Calculated properties

Within transition-state theory on HSE06-D3(BJ)//r2SCAN+rVV10 with a CCSD(T) cluster correction, the etch step (*Si)(*SiH)2Si(OH) + HF(g) → (*SiH)2SiF(OH) + *SiH (HF breaking the Si-Si back bond) on H-Si(110) surface with each top Si atom singly terminated (lateral cell size: 1.25 nm²) (remark: r2SCAN+rVV10 missed its lab check on barriers) is found to have a common logarithm of the rate in s⁻¹ per empty site for crossing the barrier from the gas at 1 Torr and 25 °C of -27.9, a common logarithm of the rate in s⁻¹ per empty site for crossing the barrier from the gas at 1 Torr and 250 °C of -14.5, a common logarithm of the rate in s⁻¹ per empty site for crossing the barrier from the gas at 1 Torr and 600 °C of -7.3, a log10 of the forward rate constant (s⁻¹) at 25 °C, starting from the adsorbed reactant of -24.3, a log10 of the forward rate constant (s⁻¹) at 250 °C, starting from the adsorbed reactant of -8.4 and a log10 of the forward rate constant (s⁻¹) at 600 °C, starting from the adsorbed reactant of 0.0.

Within transition-state theory on r2SCAN+rVV10, the etch step (*Ge)3GeBr + NH3(g) → (*Ge)3Ge(NH2) + HBr(g) (NH3 replacing Br) on Ge(111) capped by a monolayer of Br, one on each topmost Ge (in-plane supercell area: 1.25 nm2) (remark: this method missed its lab check on barriers; a higher saddle may lie on the way; other bonds change too) is found to have a log10 of the pseudo-first-order rate constant in s⁻¹ per free site, from the gas at 1 Torr and 25 °C of -14.3, a log10 of the pseudo-first-order rate constant in s⁻¹ per free site, from the gas at 1 Torr and 250 °C of -7.7, a log10 of the pseudo-first-order rate constant in s⁻¹ per free site, from the gas at 1 Torr and 600 °C of -4.0 and a base-10 logarithm of the forward rate constant in s⁻¹ at 25 °C, with the adsorbed state as the initial state of -7.8.

Within transition-state theory on HSE06-D3(BJ)//r2SCAN+rVV10, the etch step (*O)2SiF2 + HF(g) → (*O)SiF3 + *OH (HF breaking the Si-O back bond; once the site has reacted with 1 HF) on a-SiO<sub>2</sub> slab carrying 1.4 free OH per nm² of surface (central Si with r(Si–F) = 1.58, 1.58 Å and r(Si–O) = 1.59, 1.61 Å before reaction, scissile bond 1.59 Å, A<sub>cell</sub> = 1.45 nm²) (remark: r2SCAN+rVV10 missed its lab check on barriers; one patch of a glass that a learned potential made; one site of one small amorphous model; the surface is metastable, as it has a lower form) is found to have a common logarithm of the rate in s⁻¹ per empty site for crossing the barrier from the gas at 1 Torr and 25 °C of -7.6, a common logarithm of the rate in s⁻¹ per empty site for crossing the barrier from the gas at 1 Torr and 250 °C of -3.4, a common logarithm of the rate in s⁻¹ per empty site for crossing the barrier from the gas at 1 Torr and 600 °C of -1.1, a log10 of the forward rate constant (s⁻¹) at 25 °C, starting from the adsorbed reactant of -4.3, a log10 of the forward rate constant (s⁻¹) at 250 °C, starting from the adsorbed reactant of 2.8 and a log10 of the forward rate constant (s⁻¹) at 600 °C, starting from the adsorbed reactant of 6.5.

Within transition-state theory on HSE06-D3(BJ)//r2SCAN+rVV10 with a CCSD(T) cluster correction, the reaction N-Si(SiCl3)(NH2)2* + NH3 → N-Si(NH2)3* + SiHCl3 (co-reactant's ligand exchange; following N-H* + Si2Cl6 → N-Si(SiCl3)Cl2* + HCl and then N-Si(SiCl3)Cl2* + NH3 → N-Si(SiCl3)Cl(NH2)* + HCl and then N-Si(SiCl3)Cl(NH2)* + NH3 → N-Si(SiCl3)(NH2)2* + HCl; the grafted Si is bonded to one NH of the surface; SiCl3 = trichlorosilyl) on β-Si3N4(0001) with 6.0 NH2 and 6.0 NH per nm² (1.50 nm² cell) (remark: r2SCAN+rVV10 missed its lab check on barriers) is found to have a log_10 r for barrier crossing from the gas phase (r in s⁻¹ per unoccupied site, p = 1 Torr, T = 100 °C) of -5.4, a log_10 r for barrier crossing from the gas phase (r in s⁻¹ per unoccupied site, p = 1 Torr, T = 200 °C) of -4.0, a log_10 r for barrier crossing from the gas phase (r in s⁻¹ per unoccupied site, p = 1 Torr, T = 300 °C) of -3.1, a log_10 r for barrier crossing from the gas phase (r in s⁻¹ per unoccupied site, p = 1 Torr, T = 400 °C) of -2.4, a log_10 k(100 °C) for barrier crossing by the adsorbed reactant (k in s⁻¹) of -0.1 and a log_10 k(200 °C) for barrier crossing by the adsorbed reactant (k in s⁻¹) of 2.2.

The reaction Sb(CH3)3(g) → Sb(CH3)2* + CH3* (dissociative adsorption) at two atoms of one trimer (bare As and bare As) on clean InAs(111)B(2×2) slab (1.92 nm² simulation cell) was studied in transition-state theory on r2SCAN+rVV10 (remark: this method missed its lab check on barriers), where its lg(r/s⁻¹) per free surface site, gas → TS, 1 Torr, 400 °C equals -10.4, its lg(r/s⁻¹) per free surface site, gas → TS, 1 Torr, 550 °C equals -7.7, its lg(r/s⁻¹) per free surface site, gas → TS, 1 Torr, 700 °C equals -5.9, its base-10 logarithm of the rate constant (s⁻¹) at 400 °C, with the adsorbed state as the initial state equals -2.8, its base-10 logarithm of the rate constant (s⁻¹) at 550 °C, with the adsorbed state as the initial state equals 0.5 and its base-10 logarithm of the rate constant (s⁻¹) at 700 °C, with the adsorbed state as the initial state equals 2.7.